compound, space group, case, method, remark, result
PbSiCSn, "R3m, No. 160", -, GGA-PBE, doubtful: it includes the strain energy of another functional's geometry, formation energy 0.4 eV per atom
Zn₂Pt, "Fm3̄m, No. 225", -, GGA-PBE, -, lowest optical phonon at the zone centre (negative if imaginary) 157.8 cm⁻¹
CdSO4, I-4, -, HSE06@PBE, -, calculated band gap 5.5 eV
InGaAl2P4, P-42m, "-3.6% uniaxial strain along [001], other dimensions held", PET-OMAD-S (machine-learned potential), -, "energy relative to the unstrained cell 9.601 meV/atom; uniaxial stress, positive in tension -4.042 GPa"